Computed values

Within DFT (r2SCAN), ordered Ba0.5Sr0.5ZrO3 in Cmmm is found to have a Ba 5p electron count per atom (filled states) of 5.9, a DOS-weighted average of E − E_VBM over occupied Ba 5p states of -10.46 eV, a Zr 4d electron count per atom (filled states) of 1.8, a DOS-weighted average of E − E_VBM over occupied Zr 4d states of -2.77 eV, an O 2p electron count per atom (filled states) of 5.1 and a DOS-weighted average of E − E_VBM over occupied O 2p states of -1.71 eV.